Q: What does r2SCAN+rVV10 give for KSnSb (P6$_{3}$mc)?
A: The ρ is 4.31 g/cm3, the energy relative to the most stable decomposition products is -38 meV atom⁻¹ and the energy of cohesion is 2.82 eV per atom.

Q: What does r2SCAN+rVV10 give for Mo$_{2}$Te$_{3}$Se (P3m1)?
A: The ρ is 7.44 g/cm3, the energy relative to the most stable decomposition products is 21 meV atom⁻¹ and the energy of cohesion is 4.10 eV per atom.

Q: What does r2SCAN meta-GGA give for Ag$_{2}$HgSe$_{2}$ (C2/m)?
A: The ρ is 7.34 g/cm3, the energy relative to the most stable decomposition products is 4 meV atom⁻¹ and the energy of cohesion is 2.43 eV per atom.

Task: estimate the HSEsol result for BaMg7Cd24Te32 (Fmm2).
Answer: ρ 5.36 g/cm3 and energy relative to the most stable decomposition products 23 meV atom⁻¹